Relaxed structures from a DFT study of the N vacancy at the perfect screw dislocation in BN (F-43m)

They can include metastable forms and reference structures, such as a clean host or a free molecule. Learned potentials proposed many of the starting structures, and made any amorphous part.

The defect in the dipole's cell (B288N287, charge -3), relaxed in r2SCAN:
575
Lattice="13.5706 -12.5353 1.2763 13.1723 12.5353 -1.2763 0 0 10.2107" pbc="T T T"
B 9.369 6.497 -0.485
N 9.367 8.048 -0.461
N 10.878 3.886 -0.36
N 16.785 6.029 -0.356
B 18.269 6.563 -0.43
N 15.32 3.929 -0.273
B 12.35 4.416 -0.315
B 16.794 4.467 -0.326
N 12.343 5.984 -0.338
B 13.817 6.519 -0.311
N 13.806 8.083 -0.284
B 10.84 8.582 -0.342
B 15.28 8.623 -0.274
N 10.831 10.142 -0.253
N 13.881 1.82 -0.156
B 15.338 2.361 -0.187
N 15.256 10.186 -0.194
B 12.29 10.682 -0.168
N 16.891 -0.242 0.041
B 9.509 0.186 0.004
B 13.923 0.249 -0.015
B 25.07 0.231 0.026
B 2.744 0.278 0.031
B 18.376 0.293 0.019
N 11.059 -2.405 0.249
B 16.923 -1.812 0.201
N 8.159 -0.385 0.248
N 2.71 1.846 0.169
B 7.053 0.385 0.276
B 4.175 2.384 0.257
N 4.162 3.946 0.338
N 19.885 -2.403 0.442
B 19.916 -3.927 0.5
B 8.088 -1.851 0.501
N 7.137 1.865 0.494
B 21.994 2.368 0.511
N 22.031 3.933 0.512
B 5.644 4.469 0.455
B 7.127 6.532 0.597
B 21.337 -1.889 0.739
N 20.566 1.911 0.727
B 6.581 -3.883 0.777
N 6.584 -2.336 0.823
B 8.652 2.32 0.786
N 8.64 3.897 0.752
B 19.022 4.478 0.814
N 10.118 5.974 0.839
N 19.016 6.035 0.797
N 5.088 -4.415 0.871
N 17.538 3.951 0.935
B 10.124 4.408 0.857
B 11.595 6.501 0.916
B 16.04 6.545 0.943
N 11.588 8.063 0.945
B 17.553 2.384 1.025
N 13.103 3.905 0.995
B 14.572 4.441 0.991
N 14.563 6.007 0.965
N 16.027 8.107 0.969
B 13.058 8.598 1.003
B 3.551 -1.802 1.097
B 21.304 -0.259 1.052
N 11.667 1.796 1.073
N 16.087 1.846 1.11
B 13.12 2.334 1.077
N 13.04 10.161 1.084
B 14.499 10.703 1.125
N 25.838 -0.287 1.25
N 10.309 -0.323 1.328
N 14.678 -0.267 1.302
N 19.091 -0.282 1.341
N 3.488 -0.237 1.262
B 11.721 0.218 1.261
B 0.539 0.253 1.295
B 16.126 0.275 1.259
B 22.843 0.315 1.328
B 14.709 -1.834 1.433
B 4.942 0.316 1.375
N 11.861 -10.729 1.476
B 13.319 -10.197 1.474
B 13.268 -3.938 1.549
N 13.258 -2.378 1.469
N 17.668 -2.354 1.55
B 10.302 -1.879 1.524
N 4.915 1.877 1.53
N 13.305 -8.629 1.554
B 14.774 -8.097 1.559
N 14.765 -6.533 1.586
B 11.805 -6.028 1.632
B 16.237 -6.001 1.61
N 11.805 -4.475 1.603
N 16.225 -4.44 1.587
B 17.696 -3.908 1.627
B 19.129 -1.79 1.559
N 22.831 1.857 1.621
B 10.333 -8.105 1.688
N 10.331 -6.551 1.706
N 19.208 -6.51 1.75
N 8.855 -2.422 1.701
B 6.404 2.404 1.723
B 8.836 -3.938 1.779
N 6.386 3.962 1.768
N 20.692 -4.451 1.866
B 7.882 4.444 1.941
B 21.259 4.452 1.872
N 7.883 6.003 1.94
B 7.333 -5.984 1.954
N 7.335 -4.434 1.964
B 22.186 -3.946 2.04
B 19.796 2.357 2.043
N 19.771 3.942 2.034
N 22.188 -2.416 2.109
B 9.369 6.506 2.068
B 18.269 6.561 2.121
N 9.368 8.058 2.092
B 4.337 -3.887 2.21
N 9.429 1.789 2.201
N 10.879 3.89 2.192
B 12.349 4.418 2.238
B 16.793 4.465 2.22
N 12.342 5.985 2.215
N 16.784 6.027 2.196
B 13.815 6.519 2.242
B 10.84 8.586 2.208
N 4.307 -2.326 2.296
B 23.644 -1.86 2.289
B 5.78 -1.744 2.306
N 18.298 1.857 2.287
B 10.887 2.31 2.27
N 15.319 3.928 2.278
N 13.804 8.082 2.269
B 15.275 8.62 2.278
N 10.833 10.145 2.294
N 13.878 1.82 2.396
B 15.336 2.36 2.36
N 15.246 10.182 2.359
B 12.29 10.682 2.383
N 1.284 -0.266 2.531
N 23.658 -0.29 2.49
B 9.48 0.179 2.531
B 13.919 0.249 2.536
B 18.324 0.29 2.469
N 12.485 -0.295 2.581
N 5.666 -0.205 2.58
N 16.868 -0.247 2.586
B 25.086 0.236 2.566
B 2.733 0.276 2.582
N 14.074 -10.713 2.708
B 15.535 -10.175 2.745
B 12.503 -1.859 2.721
B 16.918 -1.813 2.744
N 2.706 1.847 2.721
B 11.105 -10.183 2.832
N 15.519 -8.608 2.825
N 14.015 -4.455 2.837
B 15.481 -3.918 2.83
N 11.059 -2.405 2.803
N 15.461 -2.355 2.755
N 8.174 -0.385 2.757
B 4.176 2.384 2.81
N 11.094 -8.624 2.907
B 12.56 -8.105 2.863
B 16.993 -8.075 2.881
N 12.554 -6.546 2.887
N 16.983 -6.512 2.908
B 14.023 -6.015 2.862
B 11.055 -3.953 2.891
N 4.162 3.951 2.891
B 9.578 -6.024 3.031
B 18.464 -5.983 2.981
N 9.584 -4.485 3.007
N 18.454 -4.425 2.962
N 19.94 -2.355 3.018
N 7.144 1.959 3.018
B 22.031 2.347 3.025
B 5.643 4.48 3.005
B 19.94 -3.903 3.059
B 8.1 -1.806 3.06
N 22.015 3.908 3.067
N 8.087 -6.528 3.159
B 7.075 0.431 3.216
B 7.129 6.54 3.15
B 6.578 -3.874 3.332
B 21.436 -1.875 3.314
N 20.511 1.86 3.303
B 8.63 2.35 3.305
N 8.646 3.919 3.302
N 19.016 6.026 3.346
N 5.085 -4.417 3.424
N 6.569 -2.324 3.396
B 10.123 4.416 3.409
B 19.021 4.467 3.354
N 10.12 5.981 3.392
N 21.513 -0.391 3.463
B 20.396 0.389 3.508
N 13.101 3.903 3.548
N 17.538 3.944 3.481
B 14.57 4.439 3.543
N 14.561 6.004 3.518
B 11.595 6.504 3.469
B 16.037 6.54 3.494
N 11.589 8.065 3.498
N 16.022 8.1 3.521
B 3.536 -1.808 3.648
N 11.661 1.794 3.625
B 13.115 2.333 3.628
B 17.549 2.383 3.56
B 13.057 8.598 3.556
N 13.038 10.161 3.638
N 16.086 1.845 3.658
B 14.496 10.702 3.679
N 25.837 -0.287 3.801
N 3.458 -0.242 3.815
B 11.713 0.215 3.815
B 22.874 0.199 3.798
B 0.538 0.252 3.849
B 16.118 0.277 3.805
N 10.312 -0.33 3.889
N 14.675 -0.267 3.856
N 19.078 -0.218 3.868
B 4.913 0.284 3.893
N 11.868 -10.725 4.029
B 13.324 -10.194 4.027
N 13.258 -2.378 4.024
B 14.709 -1.834 3.986
N 13.308 -8.627 4.108
B 14.777 -8.094 4.113
N 14.768 -6.53 4.139
N 16.233 -4.431 4.14
B 13.268 -3.938 4.102
N 17.69 -2.331 4.103
B 10.298 -1.878 4.078
B 19.16 -1.796 4.129
N 22.798 1.781 4.148
N 4.909 1.874 4.077
B 10.332 -8.112 4.24
B 11.804 -6.031 4.185
B 16.242 -5.995 4.163
N 11.803 -4.477 4.157
B 17.708 -3.898 4.18
N 10.327 -6.558 4.261
N 19.209 -6.499 4.303
B 8.835 -3.94 4.33
N 8.854 -2.434 4.261
B 6.396 2.427 4.253
N 6.38 3.979 4.326
N 20.699 -4.442 4.423
B 21.26 4.444 4.424
B 7.332 -5.989 4.503
N 7.332 -4.439 4.517
B 7.879 4.447 4.492
N 7.883 6.006 4.494
B 22.191 -3.943 4.601
N 19.765 3.944 4.59
B 9.37 6.507 4.621
N 9.369 8.06 4.648
N 22.197 -2.407 4.673
B 19.747 2.406 4.651
N 10.875 3.886 4.744
N 16.784 6.022 4.747
B 18.267 6.554 4.672
B 4.329 -3.898 4.759
N 4.291 -2.344 4.847
B 5.759 -1.785 4.841
N 9.417 1.775 4.751
B 10.875 2.303 4.819
N 15.32 3.926 4.83
B 12.346 4.415 4.79
B 16.792 4.462 4.772
N 12.341 5.984 4.768
B 13.814 6.517 4.794
N 13.803 8.081 4.822
B 10.842 8.584 4.765
B 15.275 8.618 4.831
B 23.656 -1.873 4.851
B 7.015 0.344 4.929
N 13.878 1.819 4.948
N 18.285 1.873 4.852
B 15.335 2.36 4.912
N 10.835 10.14 4.853
N 15.248 10.181 4.914
B 12.29 10.679 4.939
N 23.644 -0.316 5.034
B 18.299 0.32 5.049
N 1.281 -0.267 5.09
N 5.61 -0.255 5.127
N 12.485 -0.297 5.138
N 16.874 -0.239 5.134
B 9.464 0.16 5.088
B 13.918 0.249 5.09
B 25.078 0.226 5.115
B 2.732 0.274 5.134
N 14.074 -10.713 5.262
B 15.536 -10.176 5.296
N 15.468 -2.351 5.306
B 12.504 -1.86 5.276
B 16.926 -1.809 5.3
N 2.705 1.845 5.274
B 4.174 2.38 5.349
B 11.096 -10.216 5.376
N 15.52 -8.608 5.378
B 12.557 -8.115 5.415
B 16.993 -8.073 5.432
N 12.55 -6.553 5.44
B 14.023 -6.017 5.415
N 14.017 -4.455 5.39
B 11.054 -3.955 5.445
B 15.485 -3.916 5.383
N 11.058 -2.408 5.361
N 8.158 -0.408 5.389
N 4.161 3.95 5.444
N 11.081 -8.646 5.458
N 16.986 -6.508 5.461
B 18.466 -5.98 5.535
N 18.459 -4.418 5.516
B 9.577 -6.029 5.585
N 9.582 -4.489 5.563
B 19.946 -3.898 5.616
N 19.944 -2.337 5.575
B 8.088 -1.829 5.615
N 7.117 1.889 5.565
B 22.021 2.332 5.583
N 22.015 3.895 5.615
B 5.641 4.478 5.557
N 8.086 -6.537 5.711
B 7.129 6.536 5.704
B 8.6 2.317 5.84
B 6.577 -3.89 5.88
N 6.561 -2.342 5.946
B 21.445 -1.856 5.899
N 20.503 1.867 5.864
N 8.636 3.898 5.852
B 19.015 4.474 5.918
N 10.117 5.973 5.943
N 19.015 6.025 5.9
N 5.083 -4.425 5.975
N 17.536 3.948 6.04
B 10.118 4.404 5.959
B 11.593 6.499 6.022
B 16.039 6.54 6.048
N 21.514 -0.379 6.135
B 20.409 0.397 6.139
B 17.539 2.392 6.13
N 13.101 3.902 6.1
B 14.571 4.438 6.097
N 14.562 6.004 6.071
N 11.588 8.062 6.053
N 16.026 8.103 6.074
B 13.057 8.598 6.111
B 3.539 -1.811 6.198
N 11.661 1.791 6.178
N 16.086 1.847 6.215
B 13.116 2.331 6.181
N 13.039 10.161 6.194
B 14.499 10.702 6.233
N 10.303 -0.335 6.448
N 14.679 -0.267 6.41
N 25.831 -0.291 6.355
N 3.474 -0.243 6.373
N 19.07 -0.207 6.414
B 0.535 0.25 6.403
B 11.714 0.214 6.366
B 22.871 0.203 6.374
B 4.936 0.284 6.422
B 16.12 0.279 6.365
B 14.712 -1.834 6.54
N 11.859 -10.737 6.577
B 13.32 -10.2 6.578
N 13.26 -2.379 6.576
B 10.301 -1.881 6.632
N 4.907 1.865 6.624
N 13.304 -8.632 6.659
B 14.776 -8.097 6.664
N 14.767 -6.531 6.691
B 11.803 -6.035 6.737
B 16.242 -5.996 6.715
N 11.803 -4.48 6.71
N 16.234 -4.431 6.693
B 13.269 -3.94 6.655
B 17.709 -3.898 6.735
N 17.691 -2.329 6.657
B 19.16 -1.793 6.692
N 22.802 1.78 6.698
B 10.33 -8.122 6.792
N 10.325 -6.565 6.813
N 8.847 -2.434 6.821
B 6.377 2.387 6.77
N 19.209 -6.501 6.86
B 8.834 -3.949 6.883
N 6.385 3.946 6.878
N 20.699 -4.441 6.976
B 7.878 4.429 7.042
B 21.259 4.442 6.982
N 7.881 5.992 7.046
B 7.333 -5.996 7.056
N 7.332 -4.447 7.068
N 19.764 3.947 7.147
B 22.192 -3.945 7.161
N 22.197 -2.406 7.238
B 19.743 2.41 7.228
B 9.368 6.497 7.173
B 18.267 6.558 7.226
N 9.367 8.049 7.199
B 4.335 -3.896 7.31
N 9.434 1.765 7.324
N 10.876 3.883 7.297
B 12.348 4.414 7.343
B 16.792 4.465 7.332
N 12.342 5.983 7.321
N 16.785 6.026 7.302
B 13.816 6.518 7.348
B 10.84 8.582 7.319
N 4.309 -2.331 7.396
B 23.657 -1.871 7.414
B 5.794 -1.795 7.359
N 18.286 1.876 7.414
B 10.886 2.304 7.374
N 15.32 3.927 7.385
N 13.806 8.082 7.375
B 15.28 8.621 7.384
N 10.829 10.14 7.412
N 13.881 1.819 7.503
B 15.337 2.36 7.471
N 15.256 10.185 7.465
B 12.287 10.681 7.495
N 1.285 -0.267 7.642
N 23.643 -0.315 7.599
B 9.502 0.187 7.647
B 13.923 0.249 7.645
B 18.305 0.318 7.625
N 12.486 -0.296 7.691
N 5.695 -0.217 7.65
N 16.878 -0.239 7.692
B 25.075 0.227 7.675
B 2.739 0.274 7.684
N 14.071 -10.716 7.814
B 15.534 -10.178 7.847
B 12.506 -1.86 7.829
N 2.707 1.843 7.827
B 11.094 -10.219 7.929
N 15.518 -8.61 7.93
N 14.016 -4.456 7.942
B 15.483 -3.918 7.936
N 11.058 -2.408 7.912
N 15.467 -2.352 7.858
B 16.925 -1.811 7.857
N 8.154 -0.392 7.898
B 7.05 0.38 7.868
B 4.172 2.379 7.901
N 11.08 -8.649 8.009
B 12.555 -8.118 7.968
B 16.992 -8.077 7.983
N 12.549 -6.555 7.992
N 16.984 -6.512 8.014
B 14.022 -6.019 7.967
B 11.055 -3.957 7.998
N 4.161 3.942 7.995
B 9.578 -6.032 8.137
B 18.464 -5.984 8.089
N 9.582 -4.49 8.115
N 18.457 -4.421 8.069
N 19.941 -2.336 8.125
B 8.091 -1.858 8.143
N 7.135 1.859 8.142
B 22.021 2.335 8.148
B 5.642 4.463 8.107
B 19.944 -3.903 8.169
N 22.017 3.899 8.169
N 8.087 -6.54 8.262
B 7.126 6.524 8.254
B 6.58 -3.893 8.43
N 20.517 1.866 8.412
B 8.645 2.317 8.428
N 8.64 3.889 8.409
N 5.087 -4.42 8.527
N 6.575 -2.34 8.481
B 21.448 -1.858 8.475
B 10.123 4.404 8.513
B 19.016 4.483 8.477
N 10.118 5.97 8.496
N 19.014 6.035 8.452
N 17.538 3.951 8.596
N 14.563 6.006 8.624
B 11.594 6.499 8.575
B 16.04 6.544 8.602
N 11.589 8.062 8.605
N 16.029 8.106 8.627
B 3.552 -1.809 8.749
N 11.667 1.793 8.733
B 13.12 2.333 8.736
B 17.552 2.388 8.7
N 13.102 3.903 8.653
B 14.572 4.44 8.651
B 13.059 8.598 8.663
N 13.042 10.162 8.745
N 21.521 -0.376 8.809
B 20.413 0.414 8.77
N 16.092 1.847 8.773
B 14.503 10.704 8.784
N 25.831 -0.29 8.91
N 3.494 -0.241 8.919
B 11.719 0.218 8.921
B 16.134 0.278 8.929
N 10.298 -0.327 8.996
N 14.684 -0.266 8.964
N 19.079 -0.211 8.973
B 22.879 0.217 8.961
B 0.536 0.251 8.956
B 4.936 0.309 8.997
N 11.861 -10.737 9.13
B 13.319 -10.2 9.131
N 13.26 -2.378 9.127
B 14.713 -1.834 9.093
N 13.303 -8.633 9.211
B 14.774 -8.098 9.217
N 14.766 -6.533 9.244
N 16.229 -4.435 9.244
B 13.269 -3.94 9.207
N 17.681 -2.334 9.206
B 10.302 -1.88 9.183
B 19.151 -1.81 9.25
N 4.913 1.869 9.182
B 10.329 -8.121 9.347
B 11.804 -6.035 9.29
B 16.239 -6 9.268
N 11.803 -4.479 9.261
B 17.702 -3.905 9.287
N 22.814 1.79 9.254
N 10.326 -6.563 9.365
N 19.208 -6.516 9.41
B 8.834 -3.944 9.434
N 8.846 -2.42 9.362
B 6.381 2.394 9.358
N 6.39 3.94 9.432
N 20.691 -4.46 9.523
B 21.259 4.457 9.539
B 7.333 -5.989 9.609
N 7.335 -4.441 9.617
B 7.884 4.429 9.601
N 7.881 5.991 9.599
B 22.186 -3.959 9.708
N 19.767 3.967 9.693
N 22.179 -2.434 9.78
B 19.776 2.412 9.807
B 4.339 -3.891 9.866
N 4.316 -2.328 9.95
B 5.795 -1.787 9.928
N 9.434 1.775 9.875
B 10.893 2.309 9.93
B 23.638 -1.867 9.975
N 18.306 1.873 9.977
N 1.291 -0.265 10.191
N 12.487 -0.294 10.239
N 23.64 -0.305 10.165
N 5.699 -0.213 10.212
N 14.072 -10.716 10.367
B 15.534 -10.178 10.401
N 15.463 -2.353 10.41
B 12.506 -1.859 10.379
B 11.093 -10.212 10.485
N 15.517 -8.612 10.483
B 12.555 -8.115 10.521
B 16.99 -8.08 10.537
N 12.55 -6.552 10.544
B 14.021 -6.019 10.52
N 14.015 -4.456 10.494
B 11.056 -3.954 10.549
B 15.481 -3.919 10.489
N 11.083 -8.642 10.563
N 16.979 -6.52 10.565
B 18.457 -5.995 10.639
N 18.44 -4.445 10.618
B 9.579 -6.024 10.689
N 9.583 -4.483 10.663
N 8.089 -6.526 10.814
